* Co$_2$FeRuS$_5$ (I$\bar{4}$): r2SCAN+rVV10 net magnetic moment 0.1 μB per atom